Simulation summary

Sr2Sc2Bi2As (space group I4/mmm, #139) / r2SCAN+rVV10 / minimum scandium–arsenic bond distance d_min: 2.52 Å / minimum strontium–arsenic bond distance d_min: 2.99 Å / minimum scandium–bismuth bond distance d_min: 3.30 Å